| formula | case | method | remark | final-state (screening) part of the Zn 2p3/2 shift (relative to the substrate's own line) [eV] |
|---|---|---|---|---|
| hydroxylated (0001) surface of wurtzite ZnO with 5.6 bridging OH groups per nm² | surface Zn atom (bonded to 4 O; 1.1 Å below the adsorbate-free surface's top heavy atom) beside the adsorbed product of the step OH* + tBuOH → OtBu* + H2O, areal coverage of 0.92 per square nanometer | r2SCAN ΔSCF on r2SCAN+rVV10 geometries | the slab has an unscreened polarization field; the product may have lower forms | 0.29 |